Compound; Space group; Case; Theory; Remark; Result; experiment
monoclinic Ga2O3; -; oxygen divacancy, 3-fold Ga-coordinated O site (mean distance 1.87 Å) and 3-fold Ga-coordinated O site (mean distance 1.87 Å), total magnetic moment 1 μB for q = +1 and 0 μB for q = 0, metastable configuration for q = +1; r2SCAN; "one charge is never the lowest (negative U); this method missed its lab check"; "transition level above valence band (+1/0) 1.07 eV; transition level below conduction band (+1/0) 1.95 eV"; -
C adatom on free-standing monolayer 2H-MoSe2; -; -; dielectric-dependent range-separated hybrid r2SCAN; "the same atoms are lower as another defect; such values missed their lab check"; "transition level above valence band (+2/+1) 0.12 eV; transition level below conduction band (+2/+1) 2.32 eV; transition level relative to the vacuum level (+2/+1) -5.87 eV; transition level above valence band (+1/0) 0.92 eV; transition level below conduction band (+1/0) 1.51 eV; transition level relative to the vacuum level (+1/0) -5.06 eV"; -
substitutional N at the S site in a freestanding 2H-WS2 monolayer under a tensile biaxial strain of 2%; -; -; r2SCAN+rVV10 + SOC; such values missed their lab check; "transition level above valence band (+1/0) -0.16 eV; transition level below conduction band (+1/0) 1.58 eV; transition level relative to the vacuum level (+1/0) -5.95 eV; transition level above valence band (0/-1) 0.76 eV; transition level below conduction band (0/-1) 0.66 eV; transition level relative to the vacuum level (0/-1) -5.03 eV"; -
Si_P in free-standing monolayer phosphorene; -; -; r2SCAN+rVV10; "depends on the cell's size; such values missed their lab check"; "transition level above valence band (+1/0) -0.30 eV; transition level below conduction band (+1/0) 1.33 eV; transition level relative to the vacuum level (+1/0) -5.49 eV"; -
isolated Au adatom on an unsupported 1T-SnSe2 monolayer; -; -; rev-vdW-DF2; "depends on the cell's size; such values missed their lab check"; "transition level above valence band (0/-1) 0.81 eV; transition level below conduction band (0/-1) -0.09 eV; transition level relative to the vacuum level (0/-1) -5.37 eV"; -
4H-SiC; P63mc; O on C's site next to a vacancy of Si, on the hexagonal site of C and the quasi-cubic site of Si, net spin 1 μB at charge +1 and 2 μB at charge 0; HSE06; may be a broken-symmetry spin state; "transition level above valence band (+1/0) 1.03 eV; transition level below conduction band (+1/0) 2.11 eV"; -
2H-WSe2; P63/mmc; Bi on W's site; HSE06; "spin-orbit coupling matters here, and is left out; a lower state may be missing; this method missed its lab check"; "transition level above valence band (0/-1) 0.54 eV; transition level below conduction band (0/-1) 0.97 eV"; -
nitrogen substituting for oxygen in amorphous indium gallium zinc oxide (In:Ga:Zn = 3:1:1); -; nearest neighbors of the original O atom: Ga (1.86 Å), Zn (2.06 Å), In (2.34 Å), In (2.48 Å); HSE06; "a learned potential made the glass; not checked against measurements, and a related check on crystals missed; one site in one model"; transition level above valence band (+1/-1) 1.99 eV; -
carbon occupying one nitrogen site in a single layer of β-ZrNCl in vacuum; -; -; HSE06; "one charge is never the lowest in HSE06 (negative U); such values missed their lab check"; "transition level above valence band (+1/0) 1.59 eV; transition level below conduction band (+1/0) 1.30 eV; transition level relative to the vacuum level (+1/0) -5.84 eV; transition level above valence band (0/-1) 1.35 eV; transition level below conduction band (0/-1) 1.54 eV; transition level relative to the vacuum level (0/-1) -6.08 eV"; -
one extra Ca atom in 7% F fluorosilicate glass (SiOF); -; lowest-energy site per supercell, averaged over supercells; DD-PBE0 on r2SCAN geometries; "not checked against measurements; the glass is a bond-switching model"; transition level above valence band (+2/0) 7.03 eV; -
hexagonal La2O3; P-3m1; Y on La's site, in its lowest form at each charge; HSEsol; not checked against measurements; "transition level above valence band (+1/0) 0.35 eV; pressure coefficient of the transition level's height above the valence band (+1/0) -22 meV/GPa; pressure coefficient of the transition level's depth below the conduction band (+1/0) 23 meV/GPa"; -
YAl3N4; Cm; substitutional Ta on the Al site, ordered alloy, Wyckoff position 2a, coordinated by 4 N at an average distance of 1.95 Å; DD-RSH-CAM; "spin-orbit coupling matters here, and is left out; less sure for a partly filled d or f shell"; "transition level above valence band (+2/+1) 3.34 eV; transition level below conduction band (+2/+1) 0.93 eV; transition level above valence band (+1/0) 3.81 eV; transition level below conduction band (+1/0) 0.46 eV"; -
diamond-cubic Ge; Fd-3m; Mg on Ge's site, in its lowest form at each charge; DD-r2SCAN; -; "transition level above valence band (-1/-2) 0.17 eV; pressure coefficient of the transition level's height above the valence band (-1/-2) 7 meV/GPa; pressure coefficient of the transition level's depth below the conduction band (-1/-2) 42 meV/GPa"; Ge (Fd-3m): defect level above the valence band 0.03585 eV (for Mg, neutral double acceptor, optical absorption and/or photoconductivity)
Cu atom dissolved interstitially in amorphous TiO2; -; lowest-energy site per supercell, averaged over supercells; r2SCAN+rVV10 on r2SCAN geometries; "not checked against measurements; a learned potential made the glass"; transition level above valence band (+2/+1) 1.86 eV; -
monoclinic ZrO2; -; substitutional Pd on the Zr site; G0W0 from r2SCAN + r2SCAN relaxation energies; "less sure for a partly filled d or f shell; the host's gap may be too narrow; not converged with the cell's size; not checked against measurements"; transition level above valence band (-2/-3) 4.32 eV; -
monoclinic HfO2; P21/c; interstitial Ta, net spin 1 μB at charge +2 and 0 μB at charge +1; r2SCAN; this method missed its lab check; "transition level above valence band (+2/+1) 3.32 eV; transition level below conduction band (+2/+1) 1.26 eV"; -
ZnTe; -; Mo interstitial defect; HSE06; "a lower state may be missing; spin-orbit coupling matters here, and is left out; less sure for a partly filled d or f shell; a charge may not be stable; this method missed its lab check"; "transition level above valence band (+3/+2) 0.11 eV; transition level below conduction band (+3/+2) 2.22 eV"; -
V_Ga in free-standing monolayer GaS; -; -; r2SCAN+rVV10; "one charge is never the lowest in HSE06 (negative U); such values missed their lab check"; "transition level above valence band (+1/0) 0.53 eV; transition level below conduction band (+1/0) 2.28 eV; transition level relative to the vacuum level (+1/0) -5.97 eV; transition level above valence band (0/-1) 0.72 eV; transition level below conduction band (0/-1) 2.09 eV; transition level relative to the vacuum level (0/-1) -5.78 eV"; -
alpha-quartz GeO2; P3121; B on O's site; r2SCAN with HSE06 band edges; "an unsure finite-size correction; the host's gap may be too narrow; the carriers probably lie mostly on the host's atoms"; "transition level above valence band (+3/+1) 2.56 eV; transition level below conduction band (+3/+1) 2.93 eV"; -
BN; F-43m; Mg interstitial defect; HSE06; "a lower state may be missing; the host's gap may be too narrow; this method missed its lab check"; "transition level above valence band (+2/+1) 3.58 eV; transition level below conduction band (+2/+1) 2.21 eV; transition level above valence band (+1/0) 4.25 eV; transition level below conduction band (+1/0) 1.54 eV"; -
hafnon (HfSiO4); -; substitutional B on the Hf site; r2SCAN with HSE06 band edges; "the host's gap may be too narrow; the carriers probably lie mostly on the host's atoms; this method missed its lab check"; "transition level above valence band (+3/+2) 0.55 eV; transition level below conduction band (+3/+2) 6.70 eV"; -
Ru atom dissolved interstitially in amorphous Si4O5N2; -; lowest-energy site per supercell, averaged over supercells; r2SCAN+rVV10 on r2SCAN geometries; "not checked against measurements; a learned potential made the glass"; "transition level above valence band (+2/+1) 0.39 eV; transition level above valence band (+1/0) 1.74 eV; transition level above valence band (0/-1) 2.84 eV"; -
quartz (SiO2); P3_221; C interstitial defect, global-minimum configuration found for each charge state; DD-r2SCAN; not checked against measurements; "transition level above valence band (-1/-2) 8.82 eV; pressure coefficient of the transition level's height above the valence band (-1/-2) 1 meV/GPa; pressure coefficient of the transition level's depth below the conduction band (-1/-2) 128 meV/GPa"; -
anosovite-type Ta3N5; -; F interstitial defect; DD-RSH-CAM; "a lower state may be missing; the guest may have taken a host atom's site; this method missed its lab check"; "transition level above valence band (+3/+1) 1.00 eV; transition level below conduction band (+3/+1) 1.30 eV; transition level above valence band (+1/-1) 1.42 eV; transition level below conduction band (+1/-1) 0.88 eV"; -